Computed values

| Formula | Space group | Case | Functional | Solution enthalpy ΔH_sol of germanium [eV] | Ge solution enthalpy at saturation [eV] | Volume change per Ge solute atom [Å³] |
|---|---|---|---|---|---|---|
| Al₂N₃Ti₅ | #166 | isolated Ge solute atom | DFT-r2SCAN | -0.82 | 0.23 | -2.6 |
| ordered W₀.₈₇₅Mo₀.₁₂₅ | #229 | isolated Ge solute atom | DFT-r2SCAN | 0.93 | 1.51 | -1.5 |
| HfTiN2 | R-3m | dilute Ge solute | DFT-r2SCAN | 3.48 | 3.54 | 14.9 |
| Hf₂NSn MAX phase | #194 | isolated Ge solute atom | DFT-r2SCAN | -0.16 | 1.13 | -6.4 |